How well do first-principles methods describe Sc2VRh5B2 (P4/mbm)?

Lattice constant c. In the lab it is 3.095 Å (298 K). Calculations give 3.041 Å with r²SCAN.

Lattice constant a. In the lab it is 9.278 Å (298 K). Calculations give 9.334 Å with r²SCAN.